{"compound": "orthorhombic Hf₂ZrRhAu₂Al₃", "space_group": "Amm2, No. 38", "method": "DFT (r2SCAN)", "NN Rh–Al separation [Å]": 2.59, "NN Au–Al separation [Å]": 2.60, "NN Hf–Rh separation [Å]": 2.74, "NN Zr–Rh separation [Å]": 2.79}
{"compound": "monoclinic CsKF₃", "space_group": "P2₁/m, No. 11", "method": "DFT (r2SCAN)", "shortest F–F bond length [Å]": 1.95, "NN K–F separation [Å]": 2.60, "NN Cs–F separation [Å]": 2.90}
{"compound": "tetragonal ThFe₂C₂", "space_group": "I4/mmm, No. 139", "method": "DFT (r2SCAN)", "NN Fe–C separation [Å]": 1.96, "NN Th–C separation [Å]": 2.89}
{"compound": "cubic NaCu₃MnS₄", "space_group": "P4̄3m, No. 215", "method": "DFT (r2SCAN)", "NN Mn–S separation [Å]": 2.22, "NN Cu–S separation [Å]": 2.35, "NN Na–S separation [Å]": 2.61}